Computed values

| Compound | Space group | Case | Functional | Remark | Result |
|---|---|---|---|---|---|
| h-boron nitride | P63/mmc, #194 | beryllium substitutional on boron complexed with nitrogen on the boron site (Be_B–N_B), at the measured lattice, charge +1, Cs symmetry, atom: the defect's N, with 3 N as neighbours | DFT-PBEsol | - | Einstein frequency along the stiffest axis (all other atoms fixed) 1173 cm^-1 |
| amorphous In-Ga oxide (In:Ga = 1:1) | - | O atom (neighbours Ga at 2.01 Å (which has 5 O), In at 2.12 Å (5 O), In at 2.16 Å (5 O), In at 2.32 Å (5 O); 2.4 Å from the defect) at an O vacancy (charge +2; the missing O was bonded to 1 In and 2 Ga; nearest metals Ga at 1.9 Å, Ga at 2.1 Å, In at 2.4 Å, In at 3.4 Å and In at 3.6 Å), 1 eV broadening, energy scale calibrated to ZnO's measured peak | r2SCAN with a full core hole | not checked against measurements; a learned potential made the glass | O K-edge XAS peak cross-section (1st of 3 peaks) 1.37 Mb; X-ray absorption cross-section σ at the 2nd of 3 O K-edge peaks 0.86 Mb; O K-edge NEXAFS cross section at the 3rd of 3 maxima 0.43 Mb |
| hexagonal zirconium | P63/mmc, #194 | interstitial carbon (C_i) diffusion, in the slowest direction, along [001] | r2SCAN+rVV10 + harmonic transition-state theory on rescaled r2SCAN geometries and vibrations | the same calculation in r2SCAN missed its lab check on diffusivities | log₁₀ D (D in m²/s) at 100 °C -38.1; log₁₀ D (D in m²/s) at 400 °C -23.7; log₁₀ D (D in m²/s) at 800 °C -17.0; diffusion activation energy Q (from the slope of the Arrhenius plot at 400 °C) 2.39 eV; log₁₀[D₀/(m² s⁻¹)] at 400 °C -5.8 |
| Ge-H bond cleavage of cluster GeH(SiH3)2-H (SiGe model) by H2O(aq) helped by H3PO4 | - | 3 further explicit waters, etchant at 1 mol/L, direct path with no adduct | r2SCAN-D4/SMD//B3LYP-D4 | this method missed its lab check; the change with temperature is unreliable; ωB97M-V's barriers for Ge and SiGe are far above those from measured etch rates | log10 k (Eyring, per bond, k in s⁻¹, 80 °C, 1 M etchant) -9.2; log10 k (Eyring, per bond, k in s⁻¹, 160 °C, 1 M etchant) -6.9 |
| rutile titanium dioxide | P42/mnm, #136 | nickel substitutional on titanium (Ni_Ti), net spin 2 μB at charge +2 and 1 μB at charge +1 | HISS | the same atoms are lower as another defect; the spin is unsure; one charge is never the lowest (negative U); depends on the cell's size; the host also self-traps holes; such values missed their lab check | vertical absorption energy for exciting a valence band electron to the defect at charge +2 2.11 eV |
| amorphous indium zinc oxide (1:1 In:Zn) with one O replaced by Cl | - | at an O site originally bonded to Zn at 1.93 Å, In at 2.11 Å, In at 2.13 Å, In at 2.62 Å | DFT-r2SCAN | a learned potential made the glass; not checked against measurements; one site in one model; includes a lasting rearrangement of the glass | Fermi level, counted upwards from the conduction band minimum, at which the ion takes two electrons and parts into a neutral O vacancy and a distant ion (charge +1) 0.93 eV |
| Si–H bond of the SiGe model cluster SiH(GeH3)2–H oxidized by aqueous H2O2 in the presence of NH3 | - | 3 further explicit waters, etchant at 1 mol/L, its parts already together, multistep oxidation | ωB97M-V/SMD//B3LYP-D4 | this method missed its lab check | ΔG‡(25 °C, largest rise from reactants or any earlier minimum) 118.0 kJ/mol; log10 of the Eyring rate constant per bond (s⁻¹) at 25 °C and 1 M preassociated etchant -7.9 |
| individual Nb atom on the (111) surface of Ni | - | - | transition-state theory on r2SCAN+rVV10 with RPBE's prefactor | this method missed its lab check on barriers; only a scale, as the barrier is under 3 kT | hop frequency per pathway in the easiest direction at 250 °C 1.6e+11 s⁻¹; hop frequency per pathway in the easiest direction at 400 °C 3.1e+11 s⁻¹ |
| diffusion of the pair of substitutional S and a vacancy on Ni sites along the Σ7 (321)[-111] symmetric tilt grain boundary in CsCl-type NiAl | - | - | DFT-r2SCAN | not checked against measurements | segregation energy of the defect from the NiAl lattice interior (negative = trapped at the boundary) -1.72 eV |
| 180° DW on (010) in o-HfO2 (Pca21) | - | with the tetragonal pattern reversed and the polar layers in register, which is locally Pbca, strained across the polar axis by -1.5% along a and 0% along b | DFT-PBEsol | not checked against measurements | change in polarization across the wall, with oxygen staying in its cation tetrahedron 113.1 μC/cm² |
| single Pd-for-Si substitution in the terminating Si plane of CoSi2(111) | - | - | rev-vdW-DF2 | - | vertical position of Pd above the clean surface's outermost atoms 0.24 Å; displacement Δr of Pd from its nominal lattice site 0.24 Å; r(Pd–nearest Co) 2.42 Å; r(Pd–nearest Si) 2.75 Å; Bader charge of the palladium atom -0.21 e; largest shift in a host atom's position 0.07 Å |
| the aqueous cleavage of the Si-O bond of Si(OSiH3)(OH)2-OSiH3 (a cluster model of SiO2) by H3PO4 | - | no further explicit waters, etchant at 1 mol/L, associative path | PBE0-D3(BJ)/SMD//B3LYP-D4 | this method missed its lab check; the change with temperature is unreliable | log10 k (Eyring, per bond, k in s⁻¹, 80 °C, 1 M etchant) 0.1; log10 k (Eyring, per bond, k in s⁻¹, 160 °C, 1 M etchant) 0.5 |
| copper | Fm-3m, #225 | ordered substitutional alloy with Zn occupying 1/16 of the Cu sites, neutral Cu15Zn cell of symmetry Im-3m, in tension along [110], other stresses relaxed | DFT-r2SCAN | - | lateral strain in the [001] direction at 1% elongation -0.8 %; lateral strain in the [001] direction at 2.5% elongation -2.1 %; lateral strain in the [001] direction at 5% elongation -4.5 %; lateral strain in the [001] direction at 6.2% elongation -5.7 %; lateral strain in the [001] direction at 7.5% elongation -7.1 %; lateral strain in the [001] direction at 8.1% elongation -7.8 % |
| Ag impurity at the hcp Ru (11-23)[1-100] symmetric tilt GB | - | 1.21 solute atoms per nm² | DFT-PBEsol | the same calculation in r2SCAN missed its lab check | lowest segregation energy E_seg,min with respect to the most stable solute site in bulk Ru (negative if bound) -1.20 eV |
| Ge(001) with an overlayer of HfO2 | - | Ge atom (bonded to 1 O at 1.86 Å, 1 Cl at 2.11 Å and 2 Ge at 2.45 to 2.49 Å; bonded to the added Cl; 0.8 Å into the Ge from the interface) at a Ge dangling bond (backed by two Ge and one O) with added Cl (charge 0; 0.1 Å into the amorphous HfO2 from the interface) in a stack | r2SCAN ΔSCF on HSE06 geometries | atoms' shifts narrowly missed their lab check; one small model of the interface | Ge 2p binding energy shift with respect to the average in the interior of defect-free germanium 1.08 eV |
| amorphous SiO2 film with Mo(110) top and bottom electrodes and 1.8 × 10¹⁴ cm⁻² of extra oxygen | - | O atom (bonded to 2 Si at 1.62 Å with an angle of 126°; 3.4 Å from the defect's centre; 4.2 Å into the amorphous SiO2 from the electrode's outer plane) at interstitial F (1.7 Å into the amorphous SiO2 from the electrode's outer plane) in a stack | PBEsol ΔSCF on r2SCAN geometries | atoms' shifts narrowly missed their lab check; one small model of the interface; the stack has a lower, rebuilt form | O 1s BE shift vs. the same atom without the defect -0.03 eV; initial-state part of the defect-induced O 1s BE shift (same atom, with vs. without the defect) -0.06 eV; final-state term of ΔE_B(O 1s) relative to the same atom in the defect-free model 0.03 eV |